Simulation summary

compound & space group & case & functional & remark & result \\
\hline
anatase titania & I41/amd, No. 141 & complex of a substitutional aluminum impurity at the titanium site and an oxygen-site vacancy (Al_Ti–V_O), charge +1, atom: O with 1 Al at 1.85 Å and 2 Ti at 1.92 Å, 1.9 Å from the defect & DFT-r2SCAN & HSE06 may give another structure & O Bader charge q (ground state) -1.29 e; O Bader charge variation ΔQ with respect to the perfect lattice -0.13 e \\
a Si dangling bond (backed by three O) with added OH near the interface of SiO2 on Si(110) & - & 4.3 Å into the amorphous SiO2 from interface 2 & DFT-HSE06 & one site in one model; the site was built around H, so may be tight; a lower structure may be missing; not checked against measurements & passivation reaction energy (negative if exothermic) exchanging atoms with O2 molecules and H2 molecules (Fermi level at mid-gap of Si) -5.27 eV; defect passivation energy with H2O as the reactant and 1/2 H2 as the byproduct (Fermi energy at the center of the silicon bandgap, negative if exothermic) -2.65 eV \\
formation of the CO⁺/CoH⁻ ion pair in electron collisions with free CoH(CO) molecules & - & - & r²SCAN-D4//ωB97X-D3(BJ) & not checked against measurements; the double hybrid and the other functionals disagree; a ground state's spin is unsure & thermochemical threshold Eth(0 K) 15.03 eV \\
the aqueous cleavage of the Si-C bond of SiF3-CH(SiH3)2 (a cluster model of SiC or SiCO) by OH⁻ & - & 3 further explicit waters, etchant at 1 mol/L, associative path & ωB97M-V/SMD//B3LYP-D4 & this method missed its lab check & ΔGRC relative to isolated reactants (T = 25 °C) 31.7 kJ mol⁻¹; ΔG(INT1, adduct) at 25 °C relative to separated reactants -65.4 kJ mol⁻¹; Gibbs energy of the second transition state relative to the separated reactants (Si-C breaks, 25 °C) 60.4 kJ/mol; relative Gibbs energy ΔG of INT2 (bond cleaved, incoming group bound to the central atom, 25 °C, separated reactants as zero) 45.2 kJ mol⁻¹; ΔG(separated reactants → product complex) at 25 °C -146.5 kJ mol⁻¹ \\
hexagonal lanthanum(III) oxide & - & oxygen-site vacancy (V_O), O site (4 × La, 2.37–2.45 Å), q = +2 & DFT-r2SCAN & - & mean Bader charge on 5 O atoms at 4.0 Å from the defect centre -1.36 e; mean Bader charge on 3 O atoms at 5.0 Å from the defect centre -1.42 e \\
GaN (gallium(III) nitride) & - & chlorine interstitial (Cl_i) & r²SCAN with HSE06 band edges & a lower state may be missing; the host's gap may be too narrow & (−1/+1) defect level above the top of the valence band 2.63 eV; (−1/+1) defect level below the bottom of the conduction band 0.58 eV \\
substrate-free film comprising 5 (111) cation planes of the cubic HfO2 crystal (P-43m) & - & at +1.5% biaxial strain, bare, held to its symmetry & LDA on r²SCAN+rVV10 geometries & not checked against measurements; keeps its phase only while its symmetry is held & E_surf (mean of both faces, relative to the equally strained crystal) 1.54 J m-2; energy above the unstrained bulk P21/c phase 595.0 meV per cation; E_vac(P+ face) − E_vac(P− face) 0.05 eV \\
interstitial O in non-crystalline InGaZnO4 & - & at a site where it rests at charge 0 as a peroxide ion, with O bonded to Zn at 1.97 Å, Zn at 2.02 Å, In at 2.52 Å, and O bonded to Ga at 1.92 Å, In at 2.23 Å, Fermi level at the conduction band minimum, against ½O2 & DD-PBE0 & a learned potential made the glass; not checked against measurements, and a related check on crystals missed; a single hole may be bound too weakly; one site in one model; a lower form of another sort isn't counted & formation energy at charge -1 0.19 eV \\
bare W(110) & - & one impact of a neutral 5 eV F atom, incident along the normal, aimed at a point 0.1 Å from the highest W atom, on a line that passes 0.10 Å from W at the top and 1.48 Å from W 2.1 Å below the top, slab at 0 K, at the moment of the greatest force on the projectile & r²SCAN molecular dynamics & one trajectory, not a mean & net force on the projectile 54.2 eV/Å; separation between the projectile and its nearest W neighbour 1.38 Å; instantaneous penetration depth of the projectile from the topmost host atom (negative above it) -1.39 Å \\
MoSi2 (molybdenum disilicide) & I4/mmm, No. 139 & substitutional silver impurity at the silicon site (Ag_Si) & LAK + defect scattering theory & not checked against measurements; only the initial slope, as a whole at.% may add far less; may not be converged with the cell's size & isotropic average of the dilute-limit defect resistivity per at.% 163 μΩ cm per at.% \\
0.25 ML O(hcp)/Ru(0001)-(2×2) & - & surface Ru atom (bonded to O and 9 Ru, and to O of the adsorbate; 1.1 Å below the adsorbate-free surface's top heavy atom) beside adsorbed atomic O, adsorption density 0.99 nm⁻² & r²SCAN on r²SCAN+rVV10 geometries & a bond of the surface opens & ground-state q_Bader(Ru) 0.43 e; QTAIM charge of Ru in the presence of the core hole, including the hole's charge 0.11 e \\
wurtzite Al0.75Sc0.25N with Ca on 4.17% of the cation sites and Zr on 4.17% of the cation sites & - & stress-free, one quasi-random Al32Sc12Zr2Ca2N48 cell & r²SCAN+rVV10 & - & crystal volume per cation-sublattice site 23.31 Å^3; c-to-a ratio 1.535; mean wurtzite internal parameter u 0.3945 \\
ZrO2:Ge (Pca2₁, Ge on 6.25% of cation sites) & - & Zr30Ge2O64 SQS supercell, one configuration, matched to the polar phase's (111) plane at -2% biaxial strain, own lowest-energy orientation & HSE06 on r²SCAN+rVV10 geometries & not checked against measurements & highest occupied level relative to that of the polar Pca2_1 film, aligned at the anions 0.00 eV; anion-aligned conduction band edge, with the polar Pca21 film's conduction band edge as zero 0.01 eV \\
Co(0001) (clean surface) & - & reaction Ru(EtCp)(NC4H4) → C11H12NRu* + H* (by C-H scission; Ru(EtCp)(NC4H4) = (ethylcyclopentadienyl)(pyrrolyl)ruthenium), 0.84 nm² supercell & RPBE//r²SCAN+rVV10 & not checked against measurements & reaction energy before product desorption, relative to the separated reactants 0.80 eV \\
Sn-substituted β-Ga2O3 (C2/m, Sn on Ga sites, Sn/(Sn+Ga) = 8.33 at.%, 3.2×10²¹ cm⁻³) & - & neutral impurity under periodic boundary conditions, site surrounded by 6 O, site-symmetry group m (Cs), cell held at the undoped r2SCAN lattice, without spin-orbit coupling & HSE06 on r²SCAN geometries & not checked against measurements & εF − εc for the undoped host with a jellium background at matched electron concentration 2.039 eV \\
gas-phase protonolysis TS for WCl5 + N2H4 → W(NH2NH)Cl4 + HCl & - & doublet path, step 1 of 2 & ωB97X-D3(BJ) & - & H–Cl distance (bond formed in the reaction) 2.03 Å; MBO of the H–Cl bond that forms in the reaction 0.22 \\
single Pt atom on freestanding pristine graphene & - & - & rev-vdW-DF2 on r²SCAN+rVV10 geometries & the same calculation in r2SCAN+rVV10 missed its lab check & maximum binding energy over all sites, relative to the free atom (positive = bound) 1.86 eV; penetration transition-state energy vs. free atom 6.80 eV \\
β-Si3N4(0001) surface with 6.0 NH2 and 6.0 NH groups per nm² & - & etch step (*N)2SiF2 + Cl2(g) → (*N)SiClF2 + *NCl (Cl2 breaking the Si-N back bond; once the site has reacted with 1 HF; the site also has a dative bond to *NH2), 1.50 nm² surface cell & RPBE//r²SCAN+rVV10 & r2SCAN+rVV10 missed its lab check on barriers; a higher saddle may lie on the way; a lower path may exist & Ea from the adsorbed state 1.68 eV; transition-state energy vs. reactants at infinite separation 1.75 eV; barrier for the reverse step, starting from an intermediate 0.70 eV; highest overall barrier between any state and a later state on the energy profile 2.02 eV \\
amorphous Ga-Zn oxide (Ga:Zn = 2:1) & - & O atom (bonded to 1 Ga and 2 Zn; to 1 Ga and 3 Zn without the defect; 3.19 Å from the defect) at an O vacancy (charge +2; the missing O was bonded to 1 Ga and 2 Zn; nearest metals Ga at 1.9 Å, Zn at 2.9 Å, Ga at 2.9 Å, Zn at 3.0 Å and Zn at 3.1 Å) & LAK on r²SCAN geometries & such values missed their lab check; a learned potential made the glass & oxygen-17 quadrupolar coupling C_Q 4.39 MHz \\
interstitial H in a stack with an a-HfO2 dielectric and Ru(0001) top and bottom electrodes & - & 3.2 Å deep in the electrode from interface 1, areal density 10.5×10¹³ cm⁻² & DFT-HSE06 & one site in one model; run without spin; not checked against measurements & E^f at EF of the metal electrode, vs. H2 molecules 0.14 eV \\
beta-gallia & - & complex of a substitutional nitrogen impurity at the oxygen site and an oxygen-site vacancy (N_O–V_O), charge +2, spin 1/2, on the O site with 4 Ga at a mean 2.01 Å and the O site with 3 Ga at a mean 1.87 Å, about C1 symmetry, nucleus: Ga with 6 O at 1.92 to 2.09 Å, 3.43 Å from the atom with the most spin & r²SCAN on HSE06 geometries & the isotropic part lacks core polarization; in a test radical the isotropic part was over 25% off the all-electron value & gallium-69 contact hyperfine constant -7.43 MHz; axial hyperfine coupling constant b of ⁶⁹Ga (with A∥ = a + 2b) 0.38 MHz \\
Si0.5Ge0.5(100)-(2×1), with one H on each dimer atom & - & etch step (*Ge)2(*GeH)SiH + H(g) → (*Ge)(*GeH)SiH2 + *Ge• (H• breaking the Si-Ge back bond, from the Si side), at a site with one Si that starts bonded to H at 1.49, Ge at 2.38, Ge at 2.39 and Ge at 2.45 Å, whose 2.39 Å bond breaks, 1.22 nm² cell & HSE06-D3(BJ)//r²SCAN+rVV10 with a ωB97M-V cluster correction & not checked against measurements; one random arrangement of the alloy & ΔE_rxn from isolated reactants to product -1.23 eV \\
RuCp2 adsorbed on bare Si(100), with buckled dimers (p(2×2)) & - & molecularly adsorbed at 0.85 per nm² & r²SCAN+rVV10 & partly dissociated, with a bond stretched by over 18% & Q_Bader(adsorbate), net -0.70 e; adsorbate-induced shift of the vacuum level -1.26 eV \\
CH3C(CH2)CH3(ads) on Mo(111) & - & - & detailed balance with unit sticking on r²SCAN+rVV10//rev-vdW-DF2 & the same calculation in rev-vdW-DF2 missed its lab check on binding energies & log10(kd/s⁻¹) for desorption at 200 °C -0.1; log10(kd/s⁻¹) for desorption at 300 °C 3.0; log10(kd/s⁻¹) for desorption at 400 °C 5.1 \\
bare Al(111) slab & - & C atom (bonded to 3 H and C; one of 2 alike) of intact adsorbed ZnEt2, adsorption density 0.91 nm⁻² & r²SCAN ΔSCF on r²SCAN+rVV10 geometries & not checked against measurements; at best metastable, as a reacted form is lower & C 1s binding energy shift relative to C bonded to 3 H and C in gas-phase diethylzinc, after adding the work function of the adsorbate-free surface -1.80 eV; initial-state part of the C 1s shift (relative to C bonded to 3 H and C in gaseous ZnEt2, after adding the adsorbate-free surface's work function) 0.18 eV; final-state (screening) part of the C 1s shift (relative to C bonded to 3 H and C in gaseous ZnEt2, after adding the adsorbate-free surface's work function) -1.98 eV \\
gas-phase dissociative electron attachment e⁻ + Zr(OMe)4(NH3) → Zr(OMe)3(NH3)⁻ + OCH3 & - & - & B2GP-PLYP-D3(BJ)//ωB97X-D3(BJ) & not checked against measurements & thermochemical threshold Eth(0 K) 4.89 eV \\
rock-salt MgO supercell with 5 of its 16 Mg atoms replaced by Be & - & stress-free P1 cell, most stable ordering found, pseudocubic frame with a ≤ b ≤ c & PBEsol on r²SCAN+rVV10 geometries & this method missed its lab check; the rock-salt cell is probably only metastable & electronic contribution to the permittivity along a 3.16; bb component of the electronic dielectric tensor 3.16; optical dielectric constant along the c axis 3.15 \\
the gas-phase dissociative electron attachment e⁻ + GeMe(NH2)3 → GeMe(NH2)2 + NH2⁻ & - & - & ωB97M-V//ωB97X-D3(BJ) & not checked against measurements & thermochemical threshold Eth(0 K) 3.08 eV \\
gas-phase reaction Se(iBu)2 → Se(iBu) + iBu & - & - & a collision-limit estimate on r²SCAN-D4//PBE0-D3(BJ) & not checked against measurements & maximum possible log10 k∞ at 200 °C, k∞ in s⁻¹ -6.9; maximum possible log10 k∞ at 300 °C, k∞ in s⁻¹ -2.0; maximum possible log10 k∞ at 400 °C, k∞ in s⁻¹ 1.4 \\
gas-phase reaction SiCl3(OtBu) → SiCl2(OtBu) + Cl & - & - & a collision-limit estimate on PBE0-D3(BJ) & not checked against measurements & maximum possible log10 k∞ at 200 °C, k∞ in s⁻¹ -32.9; maximum possible log10 k∞ at 300 °C, k∞ in s⁻¹ -24.1; maximum possible log10 k∞ at 400 °C, k∞ in s⁻¹ -18.0 \\
SH⁺ + AlH + 2e⁻ fragmentation channel of gas-phase AlH(SH) under electron impact & - & - & ωB97M-V//ωB97X-D3(BJ) & not checked against measurements & thermochemical threshold Eth(0 K) 12.87 eV \\
4H-SiC:As (P63mc, [As] = 1.3×10²¹ cm⁻³, 2.78% of C sites) & - & neutral impurity under periodic boundary conditions, hexagonal-layer site surrounded by 4 Si, site-symmetry group 3m, cell held at the undoped r2SCAN lattice, without spin-orbit coupling & HSE06 on r²SCAN geometries & not checked against measurements; another form is close in energy, and other methods may prefer it & free electrons per dopant 1 \\